| formula | symmetry | method | electronic permittivity by r2SCAN |
|---|---|---|---|
| orthorhombic Li₃Bi₂O₂F₅ | Cmc2₁ | r2SCAN | 3.24 |
| tetragonal Ca₂SiP₄ | I4̄2d | r2SCAN | 8.89 |